## Al₇BN₈ (No. 8), Pd at the Al position, an ordered alloy, on the 4b site with 4 N neighbours at a mean 1.90 Å
DFT-r2SCAN results
remark: the spin is unsure
local magnetic moment on the Pd atom in charge state +2, within its PAW sphere: 0.46 Bohr magnetons
local magnetic moment on the Pd atom in charge state 0, within its PAW sphere: 0.37 Bohr magnetons
local magnetic moment on the Pd atom in charge state -2, within its PAW sphere: 0.46 Bohr magnetons